| Formula | Symmetry | Case | Method | Remark | Result |
|---|---|---|---|---|---|
| the reactant complex of the gas-phase oxidative addition Mo(CH2CHCH2)Cp(CO) + Si2H6 → Mo(CH2CHCH2)(SiH3)2Cp(CO) | - | singlet | PW6B95-D3(BJ)//ωB97X-D3(BJ) | not checked against measurements | relative enthalpy ΔH at 298 K (isolated reactants taken as zero) -125.8 kJ/mol |
| gas-phase reaction Mo(CF3)F5 → MoF5 + CF3 | - | - | a collision-limit estimate on r2SCAN-D4//PBE0-D3(BJ) | not checked against measurements | log10(k∞,max/s⁻¹) at 200 °C 7.5; log10(k∞,max/s⁻¹) at 300 °C 9.7; log10(k∞,max/s⁻¹) at 400 °C 11.2 |
| GeH$_4$ on the clean rutile SnO$_2$(110) surface | - | coverage 0.78 per nm², reacted: split into GeH3 (on O) and H (on O), 1 Ge-H bond opened | RPBE-D3//r2SCAN+rVV10 | not checked against measurements; electrons probably enter the slab's conduction band, so it's sensitive to the cell and method; depends on the slab's thickness; other products may be lower | reactive chemisorption energy, gas-phase reference (negative = exothermic) -2.37 eV |
| alpha-quartz SiO2 | P3221 | C on Si's site next to interstitial H, charge -1, atom: C with 1 H at 1.09 Å and 3 O at 1.40 to 1.41 Å, part of the defect | r2SCAN | - | ground-state partial charge on carbon from Bader analysis 1.48 e |
| 4H-silicon carbide | - | (Vac$_{\mathrm{Si}}$–F$_{\mathrm{C}}$) defect complex, 4H polytype, charge +2, spin 3/2, on the hexagonal site of Si and the quasi-cubic site of C, about Cs symmetry, nucleus: Si with 4 C at 1.84 to 1.89 Å, 1.84 Å from the atom with the most spin, mean of 4 alike | HSE06 | a state with opposed spins is lower; not HSE06's ground state; the isotropic part lacks core polarization | isotropic ²⁹Si hyperfine parameter A$_{iso}$ 11.0 MHz; axial component b of the ²⁹Si hyperfine tensor (A∥ = a + 2b) 0.23 MHz |
| an adlayer of acac on Ru/Si-terminated CsCl-type RuSi(110) | - | 0.97 nm² cell, acac: acetylacetonate | r2SCAN+rVV10//rev-vdW-DF2 | not checked against measurements | adlayer formation energy per adsorbate at 1.0 nm⁻², from CH$_4$(g), H$_2$O(g) and H$_2$(g) 5.16 eV; adlayer formation energy per adsorbate at 2.1 nm⁻², from CH$_4$(g), H$_2$O(g) and H$_2$(g) 5.09 eV; adlayer formation energy per adsorbate at 3.1 nm⁻², from CH$_4$(g), H$_2$O(g) and H$_2$(g) 5.37 eV; adlayer formation energy per adsorbate at 4.1 nm⁻², from CH$_4$(g), H$_2$O(g) and H$_2$(g) 5.59 eV; adlayer formation energy per adsorbate at 5.1 nm⁻², from CH$_4$(g), H$_2$O(g) and H$_2$(g) 6.00 eV |
| Al$_{0.25}$Ga$_{0.75}$N(0001) with H background coverage around the reaction site | - | reaction Mg(C5H5)2(g) + NH2* → NH(MgC5H5)* + C5H6(g) (exchange with a surface group; the two bonds swap partners) at a surface Ga atom, H on three top atoms in four, a neighbouring Ga bears H, 1.04 nm² cell | r2SCAN+rVV10 | one random arrangement of the alloy; the saddle covers only a later part of the step; the surface rearranged as it relaxed | zero-point contribution to the forward activation energy, from the start of the path -0.18 eV; ZPE contribution to the saddle-point energy relative to the separated reactants -0.17 eV |
| vacant O site near the amorphous HfO$_2$/monolayer WSe$_2$ interface | - | 6.3 Å into the amorphous HfO2 from interface 2, at a site bonded to 3 Hf, Fermi level at the VBM of monolayer WSe2, against O2 molecules | r2SCAN+rVV10 | one site in one model; the defect moves or rebonds away from this site; not converged with the cell's size; a lower structure may be missing; not checked against measurements | ΔE$_f$, charge state +2 2.24 eV |
| gas-phase reaction AlHCl2 → AlHCl + Cl | - | - | a collision-limit estimate on ωB97M(2)//PBE0-D3(BJ) with Lindemann falloff | not checked against measurements | log10 of the upper limit to the rate constant in s⁻¹ at 300 °C in 100 Pa of N$_2$ -31.4 |
| Σ55 (756)[11-2] symmetric tilt grain boundary in fcc Cu | - | - | RPBE | not checked against measurements | work of separation (W$_{sep}$) 1.86 J m⁻² |
| SiH$_3$N(CH$_3$)$_2$* → SiH$_2$N(CH$_3$)$_2$* + H* on the Si-terminated NbSi$_2$(10-12) surface | - | - | RPBE//rev-vdW-DF2 | it probably has a faster way to split | E$_a$ from the adsorbed reactant 0.08 eV; transition-state level on the energy profile, with the gas-phase reactant as zero -0.47 eV |
| wz-ZnO:Na,Ga with 4.17% Na and 4.17% Ga as percentages of all cation sites | - | stress-free, one quasi-random Zn44Na2Ga2O48 cell | r2SCAN+rVV10 | - | (Z*$_{11}$ + Z*$_{22}$)/2 of O, mean, with axis 3 along c -2.06 e; average Born effective charge of O along the c axis -2.11 e |
| a-InGaZnO$_4$ at a low density of 5.53 g/cm³ | - | In atom (neighbours O at 2.13, 2.13, 2.17, 2.19, 2.24 and 2.25 Å; nearest metal Ga at 3.10 Å; 5.23 Å from the defect) at an O vacancy (charge +1; the missing O was bonded to 1 In, 1 Ga and 1 Zn; nearest metals In at 2.3 Å, Zn at 2.3 Å, Ga at 2.6 Å, Zn at 3.2 Å and Zn at 3.4 Å) | LAK on r2SCAN geometries | not checked against measurements; a learned potential made the glass; it may ionize in a larger cell; the isotropic part lacks core polarization | isotropic hyperfine constant A$_{iso}$ of ¹¹⁵In 79.2 MHz; ¹¹⁵In hyperfine coupling tensor principal component (smallest in magnitude) 78.4 MHz; ¹¹⁵In hyperfine interaction along the principal axis of second-strongest coupling 79.2 MHz; largest-magnitude principal value of the ¹¹⁵In hyperfine tensor 80.1 MHz |
| O$_2$* dissociation to 2 O* on Rh(111) pre-covered with 6.0 Cl atoms/nm² | - | 1.01 nm² cell | RPBE//rev-vdW-DF2 | - | E$_a$ from the adsorbed reactant 0.36 eV; activation barrier for the back reaction starting from separately adsorbed products 2.25 eV; ΔE$_a$,app (covered − clean), with gas-phase reference states 0.69 eV |
| Mo(NMe2)4 adsorbed on hydroxylated α-Al2O3(0001), with 15.3 bridging OH per nm² | - | coverage 0.73 per nm², intact | ωB97M-V//r2SCAN+rVV10 | not checked against measurements | adsorption energy, negative when adsorption is favourable -0.88 eV |
| Ca$_3$Sn$_2$O$_7$ member of the Ruddlesden-Popper homologous series | - | stress-free, space group Cmc21 | PBEsol | not checked against measurements | lowest Γ-point optical phonon frequency (24-atom cell, no LO-TO splitting) 91 cm⁻¹; maximum optical phonon frequency at Γ (24-atom cell, LO–TO splitting neglected) 678 cm⁻¹ |